According to DFT (LDA), a 5-layer stack of WS2 in AbA BcB CbC AcA CbC stacking (anion positions in capital letters, lowest atomic plane first) (remark: not checked against measurements) has a van der Waals gap between the facing atomic planes of layers 1 and 2 from the bottom of 2.938 Å, a van der Waals gap between the facing atomic planes of layers 2 and 3 from the bottom of 2.944 Å, a van der Waals gap between the facing atomic planes of layers 3 and 4 from the bottom of 2.945 Å and a van der Waals gap between the facing atomic planes of layers 4 and 5 from the bottom of 2.940 Å.